Simulation summary

Na4TlIn3O8 [R-3m] by DFT-r2SCAN → Na-projected mean phonon frequency 201 1/cm, Tl-projected mean phonon frequency 120 1/cm, In-projected mean phonon frequency 172 1/cm, O-projected mean phonon frequency 383 1/cm
BaNb2O6 [Pbam, orthorhombic] by DFT-r2SCAN (remark: without LO-TO splitting) → maximum zone-center phonon frequency (no LO-TO splitting) 837 1/cm
AlC2KO6 [R-3, rhombohedral] by DFT-r2SCAN → K-projected mean phonon frequency 138 1/cm, Al-projected mean phonon frequency 404 1/cm, C-projected mean phonon frequency 1034 1/cm, O-projected mean phonon frequency 550 1/cm
Cr3O8P2 [P-1, triclinic] by r2SCAN+U and HSE06 → position of the strongest infrared absorption band 1109 1/cm, intensity of the strongest infrared line 1937 km/mol, total infrared intensity 8878 km/mol, max. polar LO freq. 1208 1/cm
Ca2BrClF2 [P4mm] by r2SCAN+rVV10 → F c-axis RMS displacement at 298 K 0.114 angstrom, rms displacement of F perpendicular to c at 298 K 0.092 angstrom
BNZr4 [Imma, orthorhombic] by DFT-r2SCAN → temperature coefficient of resistivity at 300 K 0.40 % per K, 77 K resistivity 3.8 uOhm cm, lowest 8 nm nanowire resistivity among the three axes at 300 K 56 uOhm cm, current-weighted carrier mean free path ℓ (300 K) 9.1 nm, Drude relaxation time at 300 K 22 fs, electronic contribution to the thermal conductivity at 300 K (Wiedemann–Franz law) 23 W/(m·K)
Bi2O2S3Sr2 [C2/m, monoclinic], n-type conduction by HSE06 with spin–orbit coupling → 900 K Seebeck coefficient when doped to 1e+18 carriers per cubic centimeter -673 uV/K, 900 K Seebeck coefficient when doped to 1e+19 carriers per cubic centimeter -475 uV/K, 900 K Seebeck coefficient when doped to 1e+20 carriers per cubic centimeter -278 uV/K, 900 K Seebeck coefficient when doped to 1e+21 carriers per cubic centimeter -92 uV/K
PbV2O6 [C2/m], electrons by HSE06 with spin–orbit coupling (remark: The electrons are so heavy that they may hop rather than move in bands, which the calculation assumes) → 900 K Seebeck coefficient when doped to 1e+18 carriers per cubic centimeter -849 uV/K, 900 K Seebeck coefficient when doped to 1e+19 carriers per cubic centimeter -651 uV/K, 900 K Seebeck coefficient when doped to 1e+20 carriers per cubic centimeter -452 uV/K, 900 K Seebeck coefficient when doped to 1e+21 carriers per cubic centimeter -252 uV/K
BaFPZn [P4/nmm, tetragonal], calculated at 300 K by DFT-r2SCAN → median mean free path Λ of thermal energy carriers 30 nm, thermal-conductivity-weighted median phonon group velocity 2.2 km/s, κ-weighted median phonon relaxation time 14 ps
α-LiNH2 [I-4] by DFT-r2SCAN → powder d_eff 0.32 pm/V, maximum SHG coefficient d for parallel pump and harmonic polarizations 0.44 pm/V, Miller coefficient 0.079 pm/V
IrO6RuSr [P312, trigonal] by DFT-r2SCAN → Sr-projected mean phonon frequency 117 1/cm, Ru-projected mean phonon frequency 260 1/cm, Ir-projected mean phonon frequency 189 1/cm, O-projected mean phonon frequency 437 1/cm
AlC3Nb4 MAX phase by DFT-r2SCAN → vibrational free energy F_vib at T = 50 K 67 meV/atom, vibrational free energy F_vib at T = 100 K 66 meV/atom, vibrational free energy F_vib at T = 200 K 57 meV/atom, vibrational free energy F_vib at T = 298 K 42 meV/atom, vibrational free energy F_vib at T = 600 K -42 meV/atom, vibrational free energy F_vib at T = 1000 K -209 meV/atom
CrO12P4 [P-1, triclinic] by r2SCAN+U (remark: without LO-TO splitting) → maximum zone-center phonon frequency (no LO-TO splitting) 1288 1/cm
wurtzite BP, n-type conduction by HSE06 with spin–orbit coupling → 600 K Seebeck coefficient when doped to 1e+18 carriers per cubic centimeter -533 uV/K, 600 K Seebeck coefficient when doped to 1e+19 carriers per cubic centimeter -339 uV/K, 600 K Seebeck coefficient when doped to 1e+20 carriers per cubic centimeter -179 uV/K, 600 K Seebeck coefficient when doped to 1e+21 carriers per cubic centimeter -83 uV/K
1T-TiS2 [P-3m1], holes by r2SCAN with spin–orbit coupling (remark: The undoped crystal's own electrons and holes change the coefficient by 10 μV/K or more up to 10¹⁹ per cm³ at 300 K, up to 10²⁰ at 600 K and up to 10²⁰ at 900 K, and the second set's often at heavier doping and lower temperature too. Those values hang on the gap, and on giving electrons and holes the same relaxation time. r2SCAN usually makes a gap too narrow. HSE06 gives these bands a gap of 0.57 eV) → (PF/τ)_max (300 K) 17 ×10¹⁰ W/(m K² s), (PF/τ)_max (600 K) 43 ×10¹⁰ W/(m K² s), (PF/τ)_max (900 K) 66 ×10¹⁰ W/(m K² s)
GeB4O7 [Pmn21], at 600 K by DFT-r2SCAN → κ_L 7.3 W/(m·K), κ_lat without phonon-isotope scattering 7.4 W/(m·K), lattice contribution to the thermal conductivity with 100 nm grains 5.4 W/(m·K), lattice thermal diffusivity α_L 1.8 mm²/s, isochoric heat capacity Cv 4.01 MJ/(m³ K), anharmonic phonon linewidth as a percentage of phonon frequency (weighted by heat capacity) 1.9